Task: estimate the rSCAN result for K2RuZnC6N6 in Fm-3m (remark: doubtful: it includes the strain energy of another functional's geometry).
Answer: formation energy -0.22 eV atom⁻¹

Task: estimate the r²SCAN result for RbKNaAs in P6_3mc.
Answer: formation energy -0.49 eV atom⁻¹

Q: What does rSCAN give for ordered Ga0.5Al0.5Bi in R3m (remark: doubtful: it includes the strain energy of another functional's geometry)?
A: The formation energy is -0.04 eV atom⁻¹.

Q: What does r2SCAN+D3(BJ) give for In2Ga2Al3As7 in R3m?
A: The formation energy is -0.47 eV atom⁻¹.

Q: What does GGA-PBEsol give for Na2AlF5 in P4/mmm?
A: The formation energy is -3.13 eV atom⁻¹.

Task: estimate the r²SCAN result for ordered ZrHf0.5Ti1.5O in Imm2.
Answer: formation energy -1.53 eV atom⁻¹

Task: estimate the r²SCAN result for Y6ZnGeN8 in P-42m.
Answer: formation energy -1.20 eV atom⁻¹

Q: What does r2SCAN+rVV10 give for Ag2MnSnSe4 in I-42m?
A: The formation energy is -0.42 eV atom⁻¹.

Task: estimate the r²SCAN result for ordered TaMo0.5W2.5 in P-4m2.
Answer: formation energy -0.10 eV atom⁻¹

Q: What does rVV10 give for Rb2CaMgAs2 in P-4m2?
A: The formation energy is -0.80 eV atom⁻¹.

Task: estimate the DFT-LDA result for Bi3Sb2Te in P-3m1.
Answer: formation energy -0.03 eV atom⁻¹

Task: estimate the GGA-PBEsol result for CaCuAl in I4/mmm.
Answer: formation energy -0.23 eV atom⁻¹

Q: What does r²SCAN give for FeCoSn4 in I422 (remark: doubtful)?
A: The formation energy is 0.13 eV atom⁻¹.

Task: estimate the WC result for Sr2P in Pnnm.
Answer: formation energy -0.90 eV atom⁻¹

Task: estimate the PET-OMat-S+D3(BJ) (machine-learned potential) result for Mg2NBr in R-3m.
Answer: formation energy -1.19 eV atom⁻¹

Task: estimate the HSE result for silver thioaluminate in P3m1 (remark: doubtful: it includes the strain energy of another functional's geometry).
Answer: formation energy -0.81 eV atom⁻¹

Q: What does GGA-PBEsol give for ordered Mg0.5Hg0.5S in Pmn2_1?
A: The formation energy is -0.79 eV atom⁻¹.

Task: estimate the PET-MAD-S 1.6 (machine-learned potential) result for Pd5In in P-6m2.
Answer: formation energy -0.08 eV atom⁻¹

Q: What does WC give for LuAgO in P4/nmm?
A: The formation energy is -2.06 eV atom⁻¹.

Q: What does HSE give for LaPtAlSi2 in I4mm?
A: The formation energy is -0.93 eV atom⁻¹.

Q: What does r²SCAN give for CsRbThBaS4 in P2/m?
A: The formation energy is -2.09 eV atom⁻¹.

Q: What does TM give for Sn3S2Se2Te2 in P3m1 (remark: doubtful: it includes the strain energy of another functional's geometry)?
A: The formation energy is -0.35 eV atom⁻¹.

Q: What does r2SCAN-L give for ordered Sn0.2Ge0.4Si0.4 in R3m (remark: doubtful: it includes the strain energy of another functional's geometry)?
A: The formation energy is 0.10 eV atom⁻¹.

Task: estimate the optB88-vdW result for BaTiN2 in I-42d.
Answer: formation energy -1.51 eV atom⁻¹